We ran PBEsol+DMFT on Au_Co in Nb₃Mo₃CoAl (R3, No. 146) (site fraction 1/4) and found that its largest long-lived d-shell local moment in the paramagnetic state is 0.594 Bohr magnetons and its largest instantaneous d-electron local moment is 1.779 Bohr magnetons.
When a (101)-oriented surface of Sc₅Ru₄Au (P4/mmm, No. 123) (thickness t = 9.4 Å) is calculated with HSE (remark: doubtful: it includes the strain energy of another functional's geometry), the specific surface energy is 2.20 J/m2.